DFT results

r2SCAN run on ZrRuSi (Pnma) finished: N(EF) = 0.31 per eV per atom
r2SCAN run on Hf2TaGa2 (P4/mbm) finished: N(EF) = 0.64 per eV per atom
r2SCAN run on TiRhIn intermetallic (P-62m, hexagonal) finished: N(EF) = 0.35 per eV per atom
r2SCAN run on Y6AgZn3 intermetallic (P2_1/m, monoclinic) finished: N(EF) = 0.78 per eV per atom
r2SCAN run on Mn2CoPt5 intermetallic (Pbam, orthorhombic) finished: N(EF) = 0.49 per eV per atom
r2SCAN run on Ta2VB6 (tantalum vanadium boride) (P6/mmm, hexagonal) finished: N(EF) = 0.33 per eV per atom
r2SCAN run on MnPd12Au3 (P4/mmm) finished: N(EF) = 0.92 per eV per atom
r2SCAN+rVV10 run on NbMoTe4 (niobium molybdenum telluride) (C2/m, monoclinic) finished: N(EF) = 0.40 per eV per atom
r2SCAN run on C3Ge3Ta2Zr4 (C2/c, monoclinic) finished: N(EF) = 0.39 per eV per atom
r2SCAN run on Pd8PtAl2 intermetallic (C2/m, monoclinic) finished: N(EF) = 0.58 per eV per atom
r2SCAN run on WH (tungsten hydride) (P6_3/mmc, hexagonal) finished: N(EF) = 0.29 per eV per atom
r2SCAN run on SrAu4Ga4 intermetallic (P4_2/nmc, tetragonal) finished: N(EF) = 0.36 per eV per atom
r2SCAN run on YRu2Zn2C (yttrium ruthenium zinc carbide) (P4/mmm, tetragonal) finished: N(EF) = 0.40 per eV per atom
r2SCAN run on Sc5Sn2As (scandium tin arsenide) (I4/mcm, tetragonal) finished: N(EF) = 0.79 per eV per atom
r2SCAN run on Mn2Pt9Ga intermetallic (P4/mmm, tetragonal) finished: N(EF) = 0.75 per eV per atom
r2SCAN run on half-Heusler MgCuSb (F-43m) finished: N(EF) = 0.11 per eV per atom